Computed values

a single Ir adatom on Si(100)-(2×1), with one H on each dimer atom, including any reaction with the surface
functional: PBEsol
remark: the same calculation in r2SCAN+rVV10 missed its lab check; it reacts with the surface, and a lower structure may well be missing
energy required to remove the adatom from the surface to vacuum as a free atom: 6.72 eV